{"compound": "amorphous multicomponent oxide with In, Ga and Zn cations in a mole ratio of 1:1:2", "system": "O atom (of those within 4 Å) whose 1s level changes most at an O vacancy (charge +2)", "method": "LAK with a full core hole on r²SCAN geometries", "remark": "such values missed their lab check; a learned potential made the glass; some sites aren't minima in HSE06; most sites include a lasting rearrangement of the glass", "scatter (1σ) of the centroid of the O K-edge absorption (over 35 sites) [eV]": 0.24, "centroid of the O K-edge absorption (over 528 to 548 eV, with 1 eV broadening, calibrated to ZnO's measured peak, mean over the 3 sites where it's bonded to 1 Ga and 2 Zn) [eV]": 538.59, "centroid of the O K-edge absorption (over 528 to 548 eV, with 1 eV broadening, calibrated to ZnO's measured peak, mean over the 5 sites where it's bonded to 1 Ga and 3 Zn) [eV]": 538.45, "centroid of the O K-edge absorption (over 528 to 548 eV, with 1 eV broadening, calibrated to ZnO's measured peak, mean over the 3 sites where it's bonded to 2 In and 2 Zn) [eV]": 538.17, "centroid of the O K-edge absorption (over 528 to 548 eV, with 1 eV broadening, calibrated to ZnO's measured peak, mean over the 3 sites where it's bonded to 1 In, 1 Ga and 1 Zn) [eV]": 538.46, "centroid of the O K-edge absorption (over 528 to 548 eV, with 1 eV broadening, calibrated to ZnO's measured peak, mean over the 5 sites where it's bonded to 1 In, 1 Ga and 2 Zn) [eV]": 538.45}
{"compound": "a free-standing (101) film of 8 cation layers cut from polar orthorhombic (Pca21) HfO2", "system": "polar axis c, with 1 H2O taken up on each face and 1 × (H⁺ taken off on the positive face and H⁺ added on the negative face) per 36 Å² cell", "method": "r²SCAN+rVV10", "remark": "not checked against measurements; the bare film is only metastable", "energy change from the bare film (per cell, taking up H2O, negative if favorable) [eV]": -5.702}
{"compound": "gas-phase transition state leading from Pt(CH₃)₂ and H₂S to the oxidative-addition product PtH(CH₃)₂(SH)", "system": "on the singlet surface", "method": "ωB97X-D3(BJ)", "magnitude of the imaginary frequency [cm-1]": 518, "total Hirshfeld charge on the first reactant's atoms [e]": 0.10}
{"compound": "cubic diamond (carbon)", "system": "substitutional palladium atom (Pd_C), charge -2, spin 1, about C3v symmetry, nucleus: C with 4 C at 1.47 to 1.56 Å, 2.66 Å from the atom with the most spin, mean of 3 alike", "method": "PBEsol on HSE06 geometries", "isotropic ¹³C hyperfine coupling a [MHz]": -3.25, "axial ¹³C hyperfine coupling b (A∥ = a + 2b) [MHz]": 0.46, "net spin on the atom (in its Voronoi cell) [electrons]": 0.002}
{"compound": "ZB gallium(III) arsenide", "system": "carbon-vacancy pair (C_As–Va_Ga), net magnetization 0 μB (q = 0), 1 μB (q = -1), metastable geometry for q = -1", "method": "DFT-HSE06", "remark": "the same atoms are lower as another defect; the pair isn't bound at some charges; one vibration describes it poorly; such barriers missed their lab check, and real ones can be far lower", "classical capture barrier from the configuration-coordinate curves (electron capture at charge 0) [eV]": 0.04, "Marcus capture barrier (electron capture at charge 0) [eV]": 0.03}
{"compound": "the reaction RuO(chd)* → Ru(chd)* + O* on Ru(10-15) precovered with 11.8 O per nm²", "system": "1.35 nm² cell, chd: 1,3-cyclohexadiene", "method": "harmonic transition-state theory on optB88-vdW//rev-vdW-DF2", "remark": "the same calculation in rev-vdW-DF2 missed its lab check on clean surfaces' barriers; the layer rearranges into a higher form than its reference, and a lower one may exist; an adsorbed state may be short-lived; the search may have missed a lower arrangement of the layer; may be too fast, as any rise to the separated fragments isn't counted", "log10 of the forward rate constant in s⁻¹ (200 °C)": 11.8, "log10 of the forward rate constant in s⁻¹ (300 °C)": 12.0, "log10 of the forward rate constant in s⁻¹ (400 °C)": 12.1}
{"compound": "interstitial H atom near the interface of Al₀.₅Ga₀.₅N strained in-plane to GaN(0001)", "system": "N-face (0001̄) GaN against Al₀.₅Ga₀.₅N, interface 2, 5.1 Å into the GaN, neighbours 1 N (charge +1) or 3 Ga (charge -1)", "method": "DFT-HSE06", "remark": "one site in one model; this method missed its lab check", "isotropic H-1 hyperfine coupling of the atom with the most spin (charge state 0) [MHz]": 1198.4}
{"compound": "amorphous multicomponent oxide with In, Ga and Zn cations in a mole ratio of 3:1:1", "system": "Zn atom (neighbours O at 1.90, 1.92 and 2.04 Å; H at 1.76 Å; nearest metal In at 3.03 Å; 1.71 Å from the defect) at an O vacancy holding one H (charge +1; as H on metal; the missing O was bonded to 2 In and 2 Zn; nearest metals Zn at 1.7 Å, Zn at 1.8 Å, In at 2.5 Å, In at 2.7 Å and Zn at 3.6 Å)", "method": "HSE06 ΔSCF on r²SCAN geometries", "remark": "not checked against measurements; a learned potential made the glass; without the cell's charged background, about 0.2 eV higher per unit of positive charge", "core-level Zn 2p binding-energy shift (relative to its element's mean in the defect-free film) [eV]": 0.61}
{"compound": "GeSe₂ (amorphous)", "system": "one CO molecule, static geometry at the minimum-energy site of one simulation cell, centre 3.29 Å from the closest atom of the guest-free glass, closest contact C···Se = 3.41 Å", "method": "r²SCAN+rVV10", "remark": "a learned potential made the glass", "harmonic wavenumber of the guest with the glass held still (highest mode) [cm-1]": 2150, "harmonic wavenumber of the guest with the glass held still (2nd highest mode) [cm-1]": 160, "harmonic wavenumber of the guest with the glass held still (3rd highest mode) [cm-1]": 100, "harmonic wavenumber of the guest with the glass held still (4th highest mode) [cm-1]": 90, "harmonic wavenumber of the guest with the glass held still (5th highest mode) [cm-1]": 60, "harmonic wavenumber of the guest with the glass held still (6th highest mode) [cm-1]": 50}
{"compound": "w-aluminum nitride", "system": "substitutional silver on the aluminum site (Ag_Al), charge 0, spin 1, about C1 symmetry, nucleus: Al with 4 N at 1.87 to 1.89 Å, 1.87 Å from the atom with the most spin, the higher in axial coupling's size of 2 such", "method": "PBEsol on HSE06 geometries", "remark": "the isotropic part lacks core polarization", "isotropic ²⁷Al hyperfine coupling a [MHz]": -7.72, "axial ²⁷Al hyperfine coupling b (A∥ = a + 2b) [MHz]": 0.47}
{"compound": "low quartz (silicon dioxide)", "system": "aluminum-copper pair (Al_Si–Cuᵢ), charge +1, C1 symmetry, local vibrational mode: the highest of 2, mostly of atoms other than the defect's Al, in a phonon gap", "method": "DFT-r2SCAN", "share of the mode's kinetic energy (on an O 1.81 Å from the defect's Al, the higher in share of 2 such)": 0.40, "share of the mode's kinetic energy (on an O 1.81 Å from the defect's Al, the lower in share of 2 such)": 0.28, "share of the mode's kinetic energy (on a nearby Si, the higher in share of 2 such)": 0.13, "share of the mode's kinetic energy (on a nearby Si, the lower in share of 2 such)": 0.09}
{"compound": "reactant complex of the gas-phase oxygen transfer Ir(Me-amd)(CO) + N2O → IrO(Me-amd)(CO) + N2", "system": "singlet; Me-amd: N,N'-dimethylacetamidinate", "method": "ωB97M-V//ωB97X-D3(BJ)", "remark": "not checked against measurements; strong spin-orbit coupling is left out", "enthalpy at 298 K relative to the separated reactants [kJ/mol]": -112.8}
{"compound": "hexagonal wurtzite ZnO(0001) surface hydroxylated with 5.6 bridge-bonded OH per nm²", "system": "reaction O-SnBr3* + H2O → O-SnBr2(OH)* + HBr (co-reactant's ligand exchange; following O-H* + SnBr4 → O-SnBr3* + HBr; the grafted Sn is bonded to one O and one OH of the surface), 1.08 nm² supercell", "method": "r²SCAN+rVV10", "remark": "other bonds change too; the polar slab has an unscreened field; the reference surface relaxed to a lower form; the saddle covers only part of the step; the saddle may be that of another motion", "Bader charge of the reacting Zn atom at the transition state [e]": 1.25, "Bader charge of the reacting Sn atom at the transition state [e]": 2.11, "Bader charge of the reacting Br atom at the transition state [e]": -0.62, "Bader charge of the reacting O atom at the transition state [e]": -1.21, "Bader charge of the reacting H atom at the transition state [e]": 0.56}
{"compound": "hydroxylated h-La₂O₃(0001) with 10.0 OH/nm²", "system": "reaction O-H* + ZrCl4 → O-ZrCl3* + HCl (first ligand exchange), 1.20 nm² supercell", "method": "r²SCAN+rVV10", "length of the new Zr-O bond in the product [Å]": 1.90}
{"compound": "4H-silicon carbide", "system": "germanium-vacancy pair (Ge_Si–Va_C), 4H polytype, charge -2, on the C site with 4 Si at 1.89 Å and the Si site with 4 C at 1.89 to 1.90 Å, atom: C with 3 Si at 1.86 to 1.88 Å and 1 Ge at 2.04 Å, 2.0 Å from the defect", "method": "PBEsol ΔSCF on r²SCAN geometries", "remark": "such values missed their lab check", "core-level C 1s binding-energy shift (relative to the same site in the perfect crystal) [eV]": -0.75, "core-level C 1s binding-energy shift (relative to the mean over C's sites in the perfect crystal) [eV]": -0.72}
{"compound": "monoclinic ZrO2", "space_group": "P21/c", "system": "N on O's site, on the O site with 3 Zr neighbours at a mean 2.09 Å, net spin 1 μB at charge +4 and 0 μB at charge +3, in a metastable form at charge +3", "method": "DFT-HSE06", "remark": "it has rearranged away from the named sites; one charge is never the lowest (negative U); the host also self-traps holes; from an extrapolated curve; such barriers missed their lab check, and real ones can be far lower", "classical capture barrier from the configuration-coordinate curves (hole capture at charge +3) [eV]": 0.00}
{"compound": "vacancy-compensated antipolar Pbca-HfO₂ (3.12 cation% Al, 3.12 cation% Y, 1.56% of O sites vacant)", "system": "stress-free, Hf₃₀AlYO₆₃ SQS supercell, one configuration", "method": "r²SCAN+rVV10", "mean Bader charge of Al [e]": 2.59, "mean Bader charge of Hf [e]": 2.73, "mean Bader charge of Y [e]": 2.25, "mean Bader charge of O [e]": -1.38}
{"compound": "aqueous Ge-Si scission with the HF/H₃O⁺ pair as the etchant (Ge(SiH₃)₃-SiH₃ cluster for SiGe)", "system": "reactants plus 3 explicit H2O, preformed etchant complex conc. 1 M, direct non-adduct route", "method": "LC-ωPBE-D3(BJ)/SMD//B3LYP-D4", "remark": "this method missed its lab check", "Gibbs energy of the reactant complex relative to the separated reactants (25 °C) [kJ/mol]": 31.8, "Gibbs energy of the transition state relative to the separated reactants (Ge-F forms, Ge-Si breaks and 3 H transfers, 25 °C) [kJ/mol]": 205.0, "Gibbs energy of the product complex relative to the separated reactants (25 °C) [kJ/mol]": 44.9}
{"compound": "amorphous InGaZnO₄ with 6.9 OH groups/nm²", "system": "surface O atom (bonded to Ga, Zn and In, and to Zr of the adsorbate; 1.9 Å below the adsorbate-free surface's top heavy atom) beside the adsorbed product of the step O-H* + O-ZrCl3* → (O)2ZrCl2* + HCl (earlier: ZrCl4 binds at O-H and loses Cl as HCl), at a coverage of 0.86/nm²", "method": "r²SCAN on r²SCAN+rVV10 geometries", "remark": "one small patch, and a learned potential made the glass; the surface is metastable, as it has a lower form; the product may have lower forms", "Bader charge of O (ground state) [e]": -1.31, "Bader charge of O (with the core hole, counting its charge) [e]": -0.82}
{"compound": "amorphous ternary oxide containing indium and zinc in a mole ratio of 1 to 1", "system": "Zn atom (bonded to 4 O; 2.82 Å from the defect) at interstitial H (charge -1; as a hydroxyl; nearest metals In at 2.5 Å, In at 2.5 Å, In at 2.7 Å, Zn at 2.8 Å and In at 2.9 Å)", "method": "LAK on r²SCAN geometries", "remark": "such values missed their lab check; a learned potential made the glass; it may ionize in a larger cell; metals trap two of the electrons, and in HSE06 such forms are almost never as stable as charge +1; the sign means little, as η is near 1", "quadrupole coupling C_Q of ⁶⁷Zn [MHz]": 18.8}
{"compound": "amorphous In-Zn oxide (In:Zn = 2:1)", "system": "O atom (bonded to 4 In at 2.15 to 2.28 Å), defect-free, quenched sample 7", "method": "LAK on r²SCAN geometries", "remark": "such values missed their lab check; a learned potential made the glass", "quadrupole coupling C_Q of ¹⁷O [MHz]": 2.18}
{"compound": "Co(tmeda)Cl₂ + SiH₂Cl₂ → CoH(tmeda)Cl + SiHCl₃ ligand-transfer reaction in the gas phase", "system": "tmeda: tetramethylethylenediamine", "method": "ωB97X-D3(BJ)", "activation entropy at 298 K and 1 bar (from separated reactants, quartet path) [J/(mol K)]": -200.9, "zero-point contribution to the activation enthalpy (from separated reactants, quartet path) [kJ/mol]": 5.9}
{"compound": "N vacancy plus O close to the interface between Si₃N₄ and a polar face of GaN", "system": "1.4 Å into amorphous Si₃N₄ from interface 2 (N face, (0001̄), of GaN)", "method": "TASK", "remark": "one site in one model; one charge is only metastable; the same calculation in HSE06 missed its lab check", "transition level above valence band of GaN (+1/0) [eV]": 3.43}
{"compound": "wurtzite GaN", "space_group": "P63mc", "system": "Ca on Ga's site next to F on N's site, charge 0, spin 1/2, about C1 symmetry, nucleus: Ga with 3 N at 1.96 Å, with the most spin", "method": "DFT-HSE06", "remark": "this charge is never the stable one; the isotropic part lacks core polarization", "isotropic ⁶⁹Ga hyperfine coupling a [MHz]": 2110, "axial ⁶⁹Ga hyperfine coupling b (A∥ = a + 2b) [MHz]": 98.3}